tetragonal PbB2Se4 (space group I422) was studied in a calculation of effective masses (r²SCAN on HSE06's structure, without spin-orbit coupling), where its electron DOS mass equals 1.64 m0, its valence-band DOS effective mass equals 1.57 m0, its direction-averaged hole mass equals 0.52 m0, its minimum CB to CB+1 separation ΔE_min around the CBM equals 0.33 eV, its electron effective mass in the lightest direction equals 0.38 m0 and its heaviest principal electron mass equals 1.26 m0.
Within r²SCAN, without spin-orbit coupling, at 300 K, tetragonal barium tritelluride (BaTe3) (space group P-421m) is found to have an electron DOS mass of 0.81 m0 and a valence-band DOS effective mass of 4.72 m0.
Within DFT-r2SCAN, orthorhombic yttrium rhodium oxide YRhO3 (space group Pnma) is found to have an electron DOS mass of 6.32 m0, a valence-band DOS effective mass of 2.57 m0, a minimum CB to CB+1 separation ΔE_min around the CBM of 0.00 eV, an electron effective mass in the lightest direction of 1.90 m0, an absolute CBM offset between spin channels of 0.00 eV and a vertical energy gap from the conduction band edge to the next band up of 0.02 eV.
Within a calculation of effective masses (r²SCAN on HSE06's structure, without spin-orbit coupling), monoclinic tristrontium tungstate (Sr3WO6) (space group P21/c) is found to have an electron DOS mass of 1.12 m0, a valence-band DOS effective mass of 12.32 m0, a direction-averaged hole mass of 5.38 m0, a minimum CB to CB+1 separation ΔE_min around the CBM of 0.00 eV, an electron effective mass in the lightest direction of 0.82 m0 and a heaviest principal electron mass of 1.80 m0.
Within a calculation of effective masses (r²SCAN on HSE06's structure, without spin-orbit coupling), trigonal Mg3SeS2 (space group P-3m1) is found to have an electron DOS mass of 0.73 m0, a valence-band DOS effective mass of 2.84 m0, a direction-averaged hole mass of 1.09 m0, a minimum CB to CB+1 separation ΔE_min around the CBM of 1.52 eV, an electron effective mass in the lightest direction of 0.34 m0 and a heaviest principal electron mass of 0.35 m0.
orthorhombic indium(II) iodide (InI2) (space group Pnna) was studied in a calculation of effective masses (r²SCAN on HSE06's structure, without spin-orbit coupling), where its electron DOS mass equals 0.63 m0, its valence-band DOS effective mass equals 6.99 m0, its direction-averaged hole mass equals 5.09 m0, its minimum CB to CB+1 separation ΔE_min around the CBM equals 0.06 eV, its electron effective mass in the lightest direction equals 0.54 m0 and its heaviest principal electron mass equals 0.75 m0.
Within DFT-r2SCAN, monoclinic LuAM is found to have an electron DOS mass of 0.42 m0, a valence-band DOS effective mass of 14.25 m0, a minimum CB to CB+1 separation ΔE_min around the CBM of 1.11 eV, an electron effective mass in the lightest direction of 0.41 m0, a heaviest principal electron mass of 0.44 m0 and an absolute CBM offset between spin channels of 0.00 eV.
monoclinic Ga2S3 (space group Cc) was studied in a calculation of effective masses (r²SCAN on HSE06's structure, without spin-orbit coupling), where its electron DOS mass equals 0.30 m0, its valence-band DOS effective mass equals 3.29 m0, its direction-averaged hole mass equals 1.55 m0, its minimum CB to CB+1 separation ΔE_min around the CBM equals 0.47 eV, its electron effective mass in the lightest direction equals 0.23 m0 and its heaviest principal electron mass equals 0.37 m0.
Within DFT-r2SCAN, cubic holmium stannate (Ho2Sn2O7) (space group Fd-3m) is found to have an electron DOS mass of 0.35 m0, a valence-band DOS effective mass of 4.46 m0, a minimum CB to CB+1 separation ΔE_min around the CBM of 1.73 eV, an electron effective mass in the lightest direction of 0.36 m0, a heaviest principal electron mass of 0.36 m0 and an absolute CBM offset between spin channels of 0.00 eV.
NaInS2 (space group R-3m) was studied in r²SCAN+rVV10, without spin-orbit coupling, at 300 K, where its electron DOS mass equals 0.93 m0 and its valence-band DOS effective mass equals 5.28 m0.
monoclinic zirconium tungstate (ZrW2O8) (space group C2/c) was studied in DFT-r2SCAN, where its electron DOS mass equals 4.29 m0, its valence-band DOS effective mass equals 6.64 m0, its minimum CB to CB+1 separation ΔE_min around the CBM equals 0.00 eV, its electron effective mass in the lightest direction equals 1.62 m0, its heaviest principal electron mass equals 3.64 m0 and its absolute CBM offset between spin channels equals 0.00 eV.
Within a calculation of effective masses (r²SCAN on HSE06's structure, without spin-orbit coupling), palmierite-type strontium orthophosphate is found to have an electron DOS mass of 0.47 m0, a valence-band DOS effective mass of 5.51 m0, a direction-averaged hole mass of 3.04 m0, a minimum CB to CB+1 separation ΔE_min around the CBM of 0.42 eV, an electron effective mass in the lightest direction of 0.45 m0 and a heaviest principal electron mass of 0.54 m0.
Within r²SCAN, without spin-orbit coupling, at 300 K, tetragonal aluminium arsenate (AlAsO4) (space group I-4) is found to have an electron DOS mass of 0.56 m0 and a valence-band DOS effective mass of 27.59 m0.
tetragonal ordered Mg0.25Hg0.5Cd0.25Se (space group I-42m) was studied in a calculation of effective masses (r²SCAN on HSE06's structure, without spin-orbit coupling), where its electron DOS mass equals 0.08 m0, its valence-band DOS effective mass equals 1.59 m0, its direction-averaged hole mass equals 0.79 m0, its minimum CB to CB+1 separation ΔE_min around the CBM equals 2.89 eV, its electron effective mass in the lightest direction equals 0.08 m0 and its heaviest principal electron mass equals 0.09 m0.
Within DFT-r2SCAN, monoclinic calcium molybdenum nitride CaMoN3 (space group C2/m) is found to have an electron DOS mass of 5.75 m0, a valence-band DOS effective mass of 11.71 m0, a minimum CB to CB+1 separation ΔE_min around the CBM of 0.63 eV, an electron effective mass in the lightest direction of 2.06 m0, a heaviest principal electron mass of 6.78 m0 and an absolute CBM offset between spin channels of 0.00 eV.
orthorhombic SnAg2Te2Se (space group Cmc21) was studied in r²SCAN+rVV10, where its electron DOS mass equals 0.06 m0, its valence-band DOS effective mass equals 2.05 m0, its minimum CB to CB+1 separation ΔE_min around the CBM equals 0.71 eV, its electron effective mass in the lightest direction equals 0.05 m0, its heaviest principal electron mass equals 0.11 m0 and its absolute CBM offset between spin channels equals 0.00 eV.
cesium silver bismuth chloride double perovskite was studied in r²SCAN+rVV10, where its electron DOS mass equals 0.98 m0, its valence-band DOS effective mass equals 1.18 m0, its minimum CB to CB+1 separation ΔE_min around the CBM equals 1.74 eV, its electron effective mass in the lightest direction equals 0.39 m0, its heaviest principal electron mass equals 0.39 m0 and its absolute CBM offset between spin channels equals 0.00 eV.
Within DFT-r2SCAN, Lu2S3 (space group R-3c) is found to have an electron DOS mass of 6.18 m0, a valence-band DOS effective mass of 1.17 m0, a minimum CB to CB+1 separation ΔE_min around the CBM of 0.00 eV, an electron effective mass in the lightest direction of 0.78 m0, a heaviest principal electron mass of 2.14 m0 and an absolute CBM offset between spin channels of 0.00 eV.
paraelectric lead bismuth niobate was studied in a calculation of effective masses (r²SCAN on HSE06's structure, without spin-orbit coupling), where its electron DOS mass equals 1.62 m0, its valence-band DOS effective mass equals 2.43 m0, its direction-averaged hole mass equals 0.85 m0, its minimum CB to CB+1 separation ΔE_min around the CBM equals 0.00 eV, its electron effective mass in the lightest direction equals 0.32 m0 and its absolute CBM offset between spin channels equals 0.00 eV.
hexagonal tin tungsten oxide Sn3WO6 (space group P63) was studied in r²SCAN+rVV10, where its electron DOS mass equals 5.91 m0, its valence-band DOS effective mass equals 6.56 m0, its minimum CB to CB+1 separation ΔE_min around the CBM equals 0.00 eV, its electron effective mass in the lightest direction equals 0.97 m0, its heaviest principal electron mass equals 2.51 m0 and its absolute CBM offset between spin channels equals 0.00 eV.
Within DFT-r2SCAN, cubic magnesium metasilicate perovskite is found to have an electron DOS mass of 0.46 m0, a valence-band DOS effective mass of 5.96 m0, a minimum CB to CB+1 separation ΔE_min around the CBM of 2.63 eV, an electron effective mass in the lightest direction of 0.47 m0, a heaviest principal electron mass of 0.47 m0 and an absolute CBM offset between spin channels of 0.00 eV.
ZrTe2O8 (space group C2/c) was studied in DFT-r2SCAN, where its electron DOS mass equals 0.47 m0, its valence-band DOS effective mass equals 2.75 m0, its minimum CB to CB+1 separation ΔE_min around the CBM equals 1.35 eV, its electron effective mass in the lightest direction equals 0.39 m0, its heaviest principal electron mass equals 0.58 m0 and its absolute CBM offset between spin channels equals 0.00 eV.
Within a calculation of effective masses (r²SCAN on HSE06's structure, without spin-orbit coupling), tetragonal germanium(IV) sulfide (GeS2) (space group I-42d) is found to have an electron DOS mass of 2.83 m0, a valence-band DOS effective mass of 2.40 m0, a direction-averaged hole mass of 1.55 m0, a minimum CB to CB+1 separation ΔE_min around the CBM of 0.00 eV, an electron effective mass in the lightest direction of 0.82 m0 and a heaviest principal electron mass of 1.49 m0.
Zn4SeS3 (space group R3m) was studied in a calculation of effective masses (r²SCAN on HSE06's structure, without spin-orbit coupling), where its electron DOS mass equals 0.18 m0, its valence-band DOS effective mass equals 2.12 m0, its direction-averaged hole mass equals 0.92 m0, its minimum CB to CB+1 separation ΔE_min around the CBM equals 1.02 eV, its electron effective mass in the lightest direction equals 0.19 m0 and its heaviest principal electron mass equals 0.19 m0.